Crystal	Case	Method	Remark	Result
polar o-ZrO₂ with 6.25% of the cations replaced by Lu and 1.56% of the O sites left vacant as compensation	(001) film, biaxial strain ε = +2%, one Zr₃₀Lu₂O₆₃ quasirandom cell, lowest-lying unconstrained +P to −P path found, 32 f.u.	DFT (LDA)	not checked against measurements; the path passes a structure below both polar states	switching barrier Eb 18.1 meV per formula unit
H2O adsorbed on Ru(0001) precovered with 5.9 C2H5 per nm²	1.02 nm² cell	r²SCAN+rVV10//rev-vdW-DF2	the same calculation in rev-vdW-DF2 missed its lab check on clean surfaces; it binds differently on the clean surface	adsorption energy relative to that on the clean surface (positive = destabilized) 0.50 eV
α-Al₂O₃(0001) (hydroxylated, bridging OH: 15.3 nm⁻²)	band of the antisymmetric Al-C stretch of CH3 bonded to Al (one mode per cell) at the reacting site after the step O-SiMe3* + AlMe3 → O-AlMe2* + SiMe4 (earlier: SiMe3(NMe2) binds at O-H and loses NMe2 as HNMe2), cell covering 1.4 square nanometres	DFT (PBEsol)	not checked against measurements; the product may have lower forms; less sure, as it couples to atoms that were held; rough, from few k-points	sum of the two in-plane components of the infrared intensity per cell 6.0 km/mol
(V_O + 2H) defect near the interface of Al₂O₃ with the GaN(0001) substrate	interface 1 between GaN (Ga face, (0001)) and amorphous Al₂O₃, 4.8 Å into the Al₂O₃	DFT (r2SCAN)	one site in one model; a lower state of another sort isn't counted; a lower structure may be missing; includes a wider rearrangement of the stack; not checked against measurements	binding energy (positive if bound) relative to 2 separate atoms of interstitial H 5.1 Å into the amorphous Al2O3 (Fermi level at mid-gap of GaN) -0.47 eV
a-Ti₄₅Al₃₀N₂₅	melt-quenched, frozen ions	r²SCAN + Kubo-Greenwood on PBEsol geometries	this method missed its lab check on glasses; a learned potential made the glass	electrical resistivity in the T → 0 limit 219 μΩ cm
near-interface V_O–H defect in the o-Hf₀.₅Zr₀.₅O₂(100)/a-SiO₂ stack	at a depth of 1.8 Å in orthorhombic Hf₀.₅Zr₀.₅O₂, measured from interface 1	DFT (r2SCAN)	one site in one model; the defect moves or rebonds away from this site; the passivant doesn't stay bonded at the defect; a nearby site is lower; a lower state of another sort isn't counted; includes a wider rearrangement of the stack; its depth differs with its charge; not checked against measurements	passivation energy ΔE_pass relative to gas-phase H₂ (negative = exothermic), EF at midgap of orthorhombic Hf₀.₅Zr₀.₅O₂ 0.60 eV
clean monoclinic ZrO₂(001)	ordered monolayer of the thiol C4H10S (R-SH → RS* + H*, R = butyl, H* on a surface anion), grafting density 2.48 molecules/nm², 2 per simulation cell	optB88-vdW on rev-vdW-DF2 geometries	this kind of calculation missed its lab check; such changes were mostly too negative; the surface may rebuild to a lower form	work function change upon coating (vacuum level shift, no band bending) -0.74 eV
polar orthorhombic (Pca21) Hf₀.₅Zr₀.₅O₂ with Sc on 3.12% of the cation sites and H on 1.56% of the anion sites	zero stress, one Zr₁₆Hf₁₅ScO₆₃H SQS supercell, coherent switching, oxygen moving across the cation planes, Pbcm pathway	DFT (LDA)	the same calculation in r2SCAN+rVV10 missed its lab check; real films switch at far lower fields	homogeneous-switching coercive field from the path's steepest slope, forward 15.9 MV/cm; homogeneous-switching coercive field from the path's steepest slope, backward 15.9 MV/cm